Calculated properties

rVV10 predicts that CHN5Te3 (space group #9) has a bulk modulus of 24 GPa.

r2SCAN meta-GGA gives SnNi3 (space group #139) a bulk modulus of 185 GPa.

MACE-MPA-0 (machine-learned potential) gives V4CrRu (space group #123) a bulk modulus of 234 GPa.

DFT (PBEsol) gives Mg2Cd2S3Se (space group #35) a bulk modulus of 57 GPa.

DFT-LDA predicts that TaCrIrNi (space group Pmmm) has a bulk modulus of 296 GPa.

MACE-MPA-0 (machine-learned potential) predicts that Sc4SnBiTe2 (space group #10) has a bulk modulus of 59 GPa.

SevenNet-0 (machine-learned potential) gives MgY2SiN4 (space group #121) a bulk modulus of 120 GPa.

MACE-MPA-0 (machine-learned potential) predicts that Sr2BiNbO6 (space group C2/m) (on the lattice of Ba2BiNbO6) has a bulk modulus of 97 GPa.